Within LAK, ScMn2B6 in Immm (spins ferromagnetic) is found to have a magnetization M of 0.42 Bohr magnetons per atom. MnSeSN3Cl2 in P-1 was studied in HSE, where its magnetization M equals 0.25 Bohr magnetons per atom.